Simulation summary

Crystal	Symmetry	System	Functional	Lattice thermal conductivity along c at 100 K by the Boltzmann equation in HSE06 [W/(m K)]
LiYF4	P4/nbm	temperature: 100	HSE	23.30